Computed values

Q: What does rev-vdW-DF2 give for the band of the antisymmetric Si-O stretch of O bonded to two Si (one mode per cell) at the reacting site after the step O-SiMe3* + SiCl4 → O-SiCl3* + SiMe3Cl (earlier: SiMe3(NMe2) binds at O-H and loses NMe2 as HNMe2) on α-cristobalite SiO2(101) with 4.9 single silanols per nm² (1.6 nm² cell) (remark: not checked against measurements; the product may have lower forms)?
A: The IR intensity per cell from the dynamic dipole normal to the surface is 370 km/mol.